First-principles data

Task: estimate the DFT-r2SCAN result for Mg4Pt2AgAu (space group R-3m).
Answer: real permittivity ε′ at 633 nm -14 and imaginary part of the dielectric constant at a wavelength of 633 nm 14

Task: estimate the DFT-r2SCAN result for Co2Ni8Zn (space group C2/m) (remark: metallic, and in good metals electrons carry most of the heat).
Answer: Pugh's ductility index (B/G) 2.15, longitudinal elastic wave velocity (v$_l$) 6.06 km/s, transverse elastic wave velocity v$_t$ 3.24 km/s, mean sound speed 3.62 km/s, θ$_D$ 489 K and glass limit of κ$_{lat}$ 1.4 W/(m K)

Task: estimate the r2SCAN+rVV10 result for NpPb$_2$TlBr$_8$ (space group P2/m).
Answer: magnetic moment per atom 0.33 μ_B/atom

Q: What does r2SCAN with spin–orbit coupling give for C$_{16}$H$_{14}$N$_4$OS (space group P-1)?
A: The hole-band spin splitting is 0.00 meV, the valence-band linear Rashba/Dresselhaus spin-splitting coefficient is 0.00 eV Å, the spin-orbit-induced spin splitting in the conduction band is 0.00 meV and the CB spin-splitting coefficient α is 0.00 eV Å.

Q: What does r2SCAN+rVV10 give for Bi$_5$PdBa$_2$ (space group I4mm)?
A: The L* is 81, the CIELAB red-green coordinate a* is -1, the b* (CIELAB color) is 8 and the C* is 8.

Task: estimate the DFT-r2SCAN result for InRh$_5$V$_4$ (space group P4/mmm).
Answer: real permittivity ε′ at 633 nm 1.0 and imaginary part of the dielectric constant at a wavelength of 633 nm 35

Q: What does DFT-r2SCAN give for HfPTe (space group Immm)?
A: The elastic constant C$_{44}$ is 40.0 GPa, the elastic constant C$_{55}$ is 95.4 GPa and the elastic constant C$_{66}$ is 43.2 GPa.

Task: estimate the DFT-r2SCAN result for AlCo$_4$Ge (space group Pmc2$_1$).
Answer: number of 3d electrons per cobalt atom in filled states 7.9, occupied Co 3d band centre relative to E$_F$ -2.29 eV, number of 3p electrons per aluminum atom in filled states 2.5, occupied Al 3p band centre relative to E$_F$ -4.21 eV, number of 4s electrons per germanium atom in filled states 1.4 and occupied Ge 4s band centre relative to E$_F$ -10.06 eV

Task: estimate the DFT-r2SCAN result for AgIrScY (space group F-43m).
Answer: Fermi-level density of states g(E$_F$) in the presence of SOC 0.53 per eV per atom

Task: estimate the DFT-HSE06 result for Zn$_2$AgLiF$_8$ (space group Cmmm).
Answer: theoretical minimum direct energy gap 1.66 eV, theoretical fundamental gap including spin–orbit effects 1.66 eV and theoretical smallest same-k valence-to-conduction gap with SOC 1.68 eV

Task: estimate the DFT-r2SCAN result for Sr2Pt4AlGe3 (space group P-4m2).
Answer: principal EFG component V$_{zz}$ at the Sr site 1.71 ×10²¹ V/m², η$_Q$(Sr) 0.53, Sr quadrupolar coupling constant C$_Q$ (absolute value) 12.6 MHz, highest nuclear quadrupole resonance frequency of strontium 2.05 MHz, principal EFG component V$_{zz}$ at the Al site -1.03 ×10²¹ V/m² and η$_Q$(Al) 0.00

Task: estimate the DFT-r2SCAN result for CaPt3In6 (space group P21/m).
Answer: Fermi-level density of states g(E$_F$) in the presence of SOC 0.37 per eV per atom

Task: estimate the DFT-r2SCAN result for Zr3C2S (space group P63/mmc).
Answer: ⟨q$_{Bader}$⟩(Zr) 1.88 e, ⟨q$_{Bader}$⟩(C) -2.13 e and ⟨q$_{Bader}$⟩(S) -1.38 e

Q: What does r2SCAN with spin–orbit coupling give for TlSbP$_2$Se$_6$ (space group P2$_1$)?
A: The hole-band spin splitting is 15 meV, the valence-band linear Rashba/Dresselhaus spin-splitting coefficient is 0.18 eV Å, the spin-orbit-induced spin splitting in the conduction band is 140 meV and the CB spin-splitting coefficient α is 1.1 eV Å.

Task: estimate the r2SCAN+rVV10 result for rubidium germanium iodide (space group Pnma).
Answer: principal EFG component V$_{zz}$ at the Rb site 1.80 ×10²¹ V/m², η$_Q$(Rb) 0.73, Rb quadrupolar coupling constant C$_Q$ (absolute value) 5.81 MHz, highest nuclear quadrupole resonance frequency of rubidium 3.15 MHz, principal EFG component V$_{zz}$ at the Ge site -2.68 ×10²¹ V/m² and η$_Q$(Ge) 0.18

Task: estimate the DFT-r2SCAN result for In$_3$CuPt$_{12}$ (space group P4/mmm).
Answer: C$_{abs}$/V of a small sphere in water (400–700 nm) 14 μm²/μm³ and C$_{abs}$/V of a small sphere in water (700–1350 nm) 4.2 μm²/μm³

Task: estimate the DFT-r2SCAN result for ZnCuY (space group C2/m).
Answer: C$_{abs}$/V of a small sphere in water (400–700 nm) 26 μm²/μm³ and C$_{abs}$/V of a small sphere in water (700–1350 nm) 4.4 μm²/μm³

Task: estimate the r2SCAN+rVV10 result for UCaAs$_2$ (space group R-3m).
Answer: hole effective mass in the ab plane 2.3 m_e and effective mass of holes in the c direction 12 m_e

Task: estimate the DFT-r2SCAN result for Y4CuIn (space group C2/c).
Answer: principal EFG component V$_{zz}$ at the Cu site -4.41 ×10²¹ V/m², η$_Q$(Cu) 0.09, Cu quadrupolar coupling constant C$_Q$ (absolute value) 23.5 MHz, highest nuclear quadrupole resonance frequency of copper 11.8 MHz, principal EFG component V$_{zz}$ at the In site -7.96 ×10²¹ V/m² and η$_Q$(In) 0.93

Task: estimate the DFT-r2SCAN result for Sn$_2$SrBa$_2$O$_7$ (space group I4/mmm).
Answer: band gap pressure coefficient 77.3 meV/GPa, theoretical volumetric deformation potential of the energy gap -9.85 eV, theoretical change in the smallest direct energy gap per unit volumetric strain -9.75 eV and K 127 GPa

Task: estimate the r2SCAN+rVV10 shifted to the HSE06 gap result for C$_{11}$H$_{15}$Cl$_2$NO$_2$ (space group P2$_1$).
Answer: long-wavelength limit of the optical refractive index n$_∞$ 1.68, ε$_{inf}$ 2.84, index of refraction at 589 nm 1.71, long-wavelength birefringence 0.135, 589 nm birefringence 0.154 and Abbe coefficient 33

Task: estimate the DFT-r2SCAN result for Ga$_2$Pd$_4$YLa (space group Pmc2$_1$).
Answer: number of 5d electrons per lanthanum atom in filled states 2.1, occupied La 5d band centre relative to E$_F$ -2.58 eV, number of 4f electrons per lanthanum atom in filled states 0.2, occupied La 4f band centre relative to E$_F$ -2.16 eV, number of 4d electrons per yttrium atom in filled states 1.8 and occupied Y 4d band centre relative to E$_F$ -2.53 eV

Q: What does DFT-r2SCAN give for GaIn$_3$Sr$_4$ (space group Pmm2)?
A: The ⟨q$_{Bader}$⟩(Sr) is 1.31 e, the ⟨q$_{Bader}$⟩(In) is -1.30 e and the ⟨q$_{Bader}$⟩(Ga) is -1.33 e.

Q: What does r2SCAN+U+rVV10 give for Mn$_3$Sb$_2$O$_4$I$_4$ (space group Cmce)?
A: The largest sphere-integrated spin magnetic moment is 4.04 μ_B, the mean spin splitting ⟨ΔE$_s$⟩ of the filled bands (topmost 1 eV) is 0.009 eV, the average spin splitting in the lowest 1 eV of unoccupied states is 0.00 eV and the stabilization energy of the best altermagnetic state over the best competing magnetic state is 0.3 meV per magnetic atom.